At the r2SCAN, for the best-conducting or the mean polarisation level, cubic NbNi4Zn (F-43m, no. 216) (remark: above a zero of ε1 at 0.22 eV that is too damped to count) shows an energy of the first plasmon for the polarisation of highest conductivity or averaged over polarisations of 15.39 eV.
At the DFT-r2SCAN level, trigonal ZnBe3Se4 (P3m1, no. 156) shows a high-frequency dielectric constant ε∞ (r2SCAN) of 5.75.